Computed values

Formula	Symmetry	Case	Theory	Remark	Result
ion-pair production in the gas phase (e + InCl2I → InClI⁺ + Cl⁻ + e)	-	-	r2SCAN-D4//ωB97X-D3(BJ)	not checked against measurements	thermochemical threshold energy at 0 K 7.83 eV
gaseous InCl2(StBu)	-	name: (tert-butanethiolato)dichloroindium	ωB97M-V//ωB97X-D3(BJ)	-	In 5s share of the extra electron's orbital in the relaxed anion 32 %; In 5p share of the extra electron's orbital in the relaxed anion 29 %; Cl 3p share of the extra electron's orbital in the relaxed anion 17 %; S 3p share of the extra electron's orbital in the relaxed anion 12 %; share of the extra electron's orbital in the relaxed anion that lies outside the free atoms' occupied shells 6 %; root-mean-square radius of the extra electron's orbital in the relaxed anion 2.2 Å
monoclinic ZrO2	P21/c	Te_O, charge state 0, at the O site coordinated by 3 Zr at 2.05–2.16 Å	r2SCAN	-	Bader charge of Zr (mean over 2 atoms 2.6 Å from the defect's centre) 2.46 e; Bader charge of O (one atom 2.7 Å from the defect's centre) -1.31 e; Bader charge of Zr (one atom 2.8 Å from the defect's centre) 2.54 e; Bader charge of O (one atom 2.8 Å from the defect's centre) -1.30 e; Bader charge of O (mean over 3 atoms 2.9 Å from the defect's centre) -1.36 e; Bader charge of Zr (one atom 2.9 Å from the defect's centre) 2.60 e
cleavage of chlorine from surface-bound SiBrCl, with SiBr and Cl both staying adsorbed, on tetragonal WSi2(112) terminated by silicon	-	-	r2SCAN+rVV10//rev-vdW-DF2	not checked against measurements	reaction energy (each species adsorbed separately) -0.32 eV
amorphous oxide with a metal composition of In:Ga:Zn = 2:1:1	-	O atom (bonded to 1 In, 2 Ga and 1 Zn; 2.76 Å from the defect) at an O vacancy holding one H (charge -1; as H on metal; the missing O was bonded to 2 In and 1 Ga; nearest metals In at 1.9 Å, Ga at 2.1 Å, In at 2.3 Å, Zn at 2.7 Å and Zn at 3.2 Å)	HSE06 on r2SCAN geometries	such values missed their lab check; a learned potential made the glass; it may ionize in a larger cell; metals trap two of the electrons, and in HSE06 such forms are almost never as stable as charge +1	quadrupole coupling C_Q of ¹⁷O -2.79 MHz
OH- and H-passivated Si(100)-(2×1) with one of each on every dimer and the OH groups lined up on a single side of the row	-	reaction O-[C3H9Si]* + Ru(EtCp)2 → O-Ru(EtCp)* + [C3H9Si]EtCp (Ru(EtCp)2 = bis(ethylcyclopentadienyl)ruthenium) at a full inhibitor layer of (dimethylamino)trimethylsilane (bound by SiMe3(NMe2) + H* → SiC3H9* + C2H7N; 3.4 per nm²), 1.18 nm² slab cell, gas phase at 10 Pa	transition-state theory on r2SCAN+rVV10	not checked against measurements; from a constrained structure, not a true saddle; with estimated vibrations	log10 of the reaction probability per collision (250 °C) -67.7
titanium–osmium neutral-atom pair in isolation	-	ΔE = E_pair − ΣE_atom, lowest electronic state identified	scalar-relativistic ωB97M-V	not checked against measurements	interaction energy (0.7 Å apart) 665.0 eV; interaction energy (0.8 Å apart) 376.9 eV; interaction energy (0.9 Å apart) 217.5 eV
asymmetric 48.9° grain boundary (1 -4 0)/(-10 -2 7) (Σ51) in L12 Al3Sc	-	-	r2SCAN	not checked against measurements	grain boundary energy 1.14 J/m²
a-InGaZnO4 (low density, 5.53 g/cc)	-	O atom (bonded to 1 In, 1 Ga and 1 Zn; 2.96 Å from the defect) at interstitial H (charge -1; as H on metal; nearest metals Zn at 1.7 Å, In at 1.9 Å, Ga at 3.1 Å, Ga at 3.4 Å and Zn at 3.4 Å)	r2SCAN	not checked against measurements; a learned potential made the glass; usually not the lowest form at this charge; without the cell's charged background, about 0.2 eV higher per unit of positive charge; with the core hole its sign may differ	initial-state O 1s binding-energy shift (relative to its element's mean in the defect-free film) -0.08 eV; initial-state O 1s binding-energy shift (relative to the same atom without the defect) -0.14 eV
wurtzite-type GaN with scandium substituted on 58.3% of the cation sites	-	cell and ions relaxed to zero stress, single Sc28Ga20N48 SQS cell	PBEsol	not checked against measurements	static permittivity perpendicular to c (at fixed strain) 12.25; static permittivity along c (at fixed strain) 23.59
rhombohedral Sb2Te3	-	H_Te, 6c Wyckoff site, 3 Sb neighbors at an average of 3.00 Å, chemical potentials referenced to the elemental phases (Δμi = 0)	r2SCAN+rVV10 with HSE06 band edges	an unsure finite-size correction; a lower state may be missing; not checked against measurements	formation energy with Fermi level in mid gap 1.66 eV; most stable charge with Fermi level in mid gap 1 e
SiH3* dissociation to SiH2* + H* on Ni-terminated δ-Ni2Si(100) (cell axes ordered b < a < c)	-	-	harmonic transition-state theory on optB88-vdW//rev-vdW-DF2	the same calculation in rev-vdW-DF2 missed its lab check on barriers	log10 of the forward rate constant in s⁻¹ (200 °C) 9.6; log10 of the forward rate constant in s⁻¹ (300 °C) 10.3; log10 of the forward rate constant in s⁻¹ (400 °C) 10.8; log10 of the backward rate constant in s⁻¹ (300 °C, per site at unit coverages) 12.9